First-principles data

Formula & Symmetry & Functional & Result \\
\hline
chalcopyrite TlCuS2 & I-42d & r²SCAN+rVV10 & width of the photon-energy range with indefinite permittivity 0.00 eV; CIELAB chroma 11; CIE L* 61; a* (+ red, − green) 1; CIELAB yellow-blue coordinate b* 11; solar absorptance of a flat surface 66 % \\
ThZnGa & Immm & r²SCAN+rVV10 & width of the photon-energy range with indefinite permittivity 0.00 eV; CIELAB chroma 2; CIE L* 79; a* (+ red, − green) 1; CIELAB yellow-blue coordinate b* -1; plasma energy (minimum over polarisation directions) 3.17 eV \\
cubic ZrP & - & DFT-r2SCAN & width of the photon-energy range with indefinite permittivity 0.00 eV; CIELAB chroma 6; CIE L* 66; a* (+ red, − green) 2; CIELAB yellow-blue coordinate b* -6; plasma energy (minimum over polarisation directions) 6.69 eV \\
Ti2Rh & I4/mmm & DFT-r2SCAN & width of the photon-energy range with indefinite permittivity 0.00 eV; CIELAB chroma 8; CIE L* 84; a* (+ red, − green) -4; CIELAB yellow-blue coordinate b* 7; plasma energy (minimum over polarisation directions) 3.24 eV \\
LiZnAl & Imma & DFT-r2SCAN & width of the photon-energy range with indefinite permittivity 0.00 eV; CIELAB chroma 2; CIE L* 90; a* (+ red, − green) -2; CIELAB yellow-blue coordinate b* 0.00; plasma energy (minimum over polarisation directions) 5.18 eV \\
YTiGe & P4/nmm & DFT-r2SCAN & width of the photon-energy range with indefinite permittivity 0.00 eV; CIELAB chroma 5; CIE L* 74; a* (+ red, − green) 3; CIELAB yellow-blue coordinate b* -5; plasma energy (minimum over polarisation directions) 1.72 eV \\
BaTl2 & P63/mmc & r²SCAN+rVV10 & width of the photon-energy range with indefinite permittivity 0.00 eV; CIELAB chroma 8; CIE L* 84; a* (+ red, − green) 1; CIELAB yellow-blue coordinate b* 7; plasma energy (minimum over polarisation directions) 1.33 eV \\
BaHgIn & Imm2 & DFT-r2SCAN & width of the photon-energy range with indefinite permittivity 0.00 eV; CIELAB chroma 5; CIE L* 78; a* (+ red, − green) 2; CIELAB yellow-blue coordinate b* 5; plasma energy (minimum over polarisation directions) 2.27 eV \\